DFT results

formula	space group	functional	calculated difference between the direct and fundamental G0W0 band gaps without excitonic effects [eV]
VO(NO3)3	P21/c, monoclinic	G₀W₀@r²SCAN	0.03